First-principles data

Calculations on tetragonal CsRb2NpF8 (I-4m2, No. 119) with HSE06 yield a calculated smallest direct band-gap energy Eg,dir of 3.40 eV.
With HSE06, we obtain for triclinic Rb2NaNbS4 (P-1, No. 2) a calculated smallest direct band-gap energy Eg,dir of 3.34 eV and a calculated SOC-corrected band gap of 3.12 eV.
With HSE06, we obtain for triclinic C16H12Cl2O2S (P-1, No. 2) a calculated smallest direct band-gap energy Eg,dir of 3.51 eV and a calculated SOC-corrected band gap of 3.48 eV.
Calculations on NaBi3O2(PO4)2 (P1) with HSE06 yield a calculated smallest direct band-gap energy Eg,dir of 4.70 eV, a calculated SOC-corrected band gap of 4.04 eV and a calculated lowest direct bandgap including spin-orbit interaction of 4.10 eV.
With HSE06, we obtain for trigonal Rb2RhF6 (P-3m1, No. 164) a calculated smallest direct band-gap energy Eg,dir of 2.39 eV.
Calculations on SrMoO3(HAsO4)·H2O (C2/c) with HSE06 yield a calculated smallest direct band-gap energy Eg,dir of 4.78 eV and a calculated SOC-corrected band gap of 4.78 eV.
Calculations on monoclinic C6H5BF2O2 (P21/c, No. 14) with HSE06 yield a calculated smallest direct band-gap energy Eg,dir of 4.58 eV and a calculated SOC-corrected band gap of 4.58 eV.
Calculations on cubic CsSnBO3 (P213, No. 198) with HSE06 yield a calculated smallest direct band-gap energy Eg,dir of 4.59 eV, a calculated SOC-corrected band gap of 4.33 eV and a calculated lowest direct bandgap including spin-orbit interaction of 4.57 eV.
With HSE06, we obtain for orthorhombic Ca3(BH4)3(BO3) (Cmc21, No. 36) a calculated smallest direct band-gap energy Eg,dir of 6.39 eV and a calculated SOC-corrected band gap of 6.39 eV.
With HSE06, we obtain for monoclinic CdIn2UCl8 (P2/m, No. 10) a calculated smallest direct band-gap energy Eg,dir of 2.28 eV.
With HSE06, we obtain for monoclinic AgCrHfS4 (P2/m, No. 10) a calculated smallest direct band-gap energy Eg,dir of 1.68 eV and a calculated SOC-corrected band gap of 1.67 eV.
With HSE06, we obtain for tetragonal Cs2AgMgF6 (P4/mmm, No. 123) a calculated smallest direct band-gap energy Eg,dir of 1.90 eV.
With HSE06, we obtain for monoclinic AgNi(SO4)2 (C2/m, No. 12) a calculated smallest direct band-gap energy Eg,dir of 1.49 eV.
With HSE06, we obtain for triclinic Sr4Nb2O9 (P1, No. 1) a calculated smallest direct band-gap energy Eg,dir of 4.59 eV and a calculated SOC-corrected band gap of 4.59 eV.
With HSE06, we obtain for RbLiHfSe3 (P21/m) a calculated smallest direct band-gap energy Eg,dir of 1.90 eV, a calculated SOC-corrected band gap of 1.77 eV and a calculated lowest direct bandgap including spin-orbit interaction of 1.77 eV.
Calculations on BaZr4N6 (Cmcm) with r²SCAN yield a calculated smallest direct band-gap energy Eg,dir of 0.78 eV.
With HSE06, we obtain for rhombohedral AgPF6 (R-3, No. 148) a calculated smallest direct band-gap energy Eg,dir of 5.70 eV, a calculated SOC-corrected band gap of 5.57 eV and a calculated lowest direct bandgap including spin-orbit interaction of 5.59 eV.
Calculations on orthorhombic KGa(SeO3)2 (Pnma, No. 62) with HSE06 yield a calculated smallest direct band-gap energy Eg,dir of 5.13 eV and a calculated SOC-corrected band gap of 5.12 eV.
Calculations on tetragonal InPaGe2O8 (I-4m2, No. 119) with HSE06 yield a calculated smallest direct band-gap energy Eg,dir of 4.82 eV, a calculated SOC-corrected band gap of 4.59 eV and a calculated lowest direct bandgap including spin-orbit interaction of 4.73 eV.
With HSE06, we obtain for orthorhombic Ge2ON2 (Imm2, No. 44) a calculated smallest direct band-gap energy Eg,dir of 4.62 eV and a calculated SOC-corrected band gap of 4.25 eV.
With HSE06, we obtain for monoclinic MnScInSe3 (P21/m, No. 11) a calculated smallest direct band-gap energy Eg,dir of 1.84 eV.
Calculations on monoclinic Rb2Ge3Br8 (C2/m, No. 12) with HSE06 yield a calculated smallest direct band-gap energy Eg,dir of 3.54 eV and a calculated SOC-corrected band gap of 3.39 eV.
With HSE06, we obtain for monoclinic CaThBr6 (C2/m, No. 12) a calculated smallest direct band-gap energy Eg,dir of 4.94 eV, a calculated SOC-corrected band gap of 4.78 eV and a calculated lowest direct bandgap including spin-orbit interaction of 4.90 eV.
Calculations on C8H10O2 (P21/c) with r2SCAN+rVV10 yield a calculated smallest direct band-gap energy Eg,dir of 3.98 eV.
With r²SCAN, we obtain for triclinic CaCuP2O7 (P-1, No. 2) a calculated smallest direct band-gap energy Eg,dir of 1.52 eV.
With HSE06, we obtain for spodiosite-type Ca2(AsO4)Cl a calculated smallest direct band-gap energy Eg,dir of 5.78 eV and a calculated SOC-corrected band gap of 5.78 eV.
With r2SCAN+U, we obtain for Sr2ScWO6 (P21/c) a calculated smallest direct band-gap energy Eg,dir of 1.23 eV and a calculated SOC-corrected band gap of 1.16 eV.
Calculations on monoclinic Pt(NH3)4Cl2·4NH3 (P21/c, No. 14) with HSE06 yield a calculated smallest direct band-gap energy Eg,dir of 5.48 eV, a calculated SOC-corrected band gap of 5.16 eV and a calculated lowest direct bandgap including spin-orbit interaction of 5.16 eV.
Calculations on monoclinic C18H12N2O4 (C2/c, No. 15) with r2SCAN+rVV10 yield a calculated smallest direct band-gap energy Eg,dir of 2.37 eV.
With HSE06, we obtain for SrCr2O4 (P21/m) a calculated smallest direct band-gap energy Eg,dir of 4.14 eV.
With r2SCAN+rVV10, we obtain for monoclinic C9H14N2O2 (P21, No. 4) a calculated smallest direct band-gap energy Eg,dir of 4.86 eV.
Calculations on rhombohedral AgScSe2 (R3m, No. 160) with HSE06 yield a calculated smallest direct band-gap energy Eg,dir of 2.45 eV, a calculated SOC-corrected band gap of 1.58 eV and a calculated lowest direct bandgap including spin-orbit interaction of 2.30 eV.